harmonic transition-state theory on rev-vdW-DF2 predicts that the reaction AlHF* → AlF* + H* on Al/Ru-terminated RuAl(110) (remark: this method missed its lab check on barriers) has a log10 of the forward rate coefficient in s⁻¹ at 200 °C of 12.3, a log10 of the forward rate coefficient in s⁻¹ at 300 °C of 12.5 and a log10 of the forward rate coefficient in s⁻¹ at 400 °C of 12.6.
r²SCAN ΔSCF on r²SCAN+rVV10 geometries gives a W atom (in F5W; bonded to 5 F, and to O of the surface) of the adsorbed product of the step O-H* + WF6 → O-WF5* + HF on hydroxylated wurtzite ZnO(10-10) with 3.0 terminal OH, 3.0 bridging OH and 3.0 H2O per nm² (0.75 nm⁻² coverage) (remark: its lab check passed, but had no case like this; its calibration, in a metal, may not carry over; the product may have lower forms; less sure, as electrons probably drifted into a level that the hole pulls down; functionals disagree widely; less sure for a transition metal in a compound) a BE(W 4f7/2) relative to E_vac of the surface prior to adsorption (single-line experimental calibration) of 42.14 eV.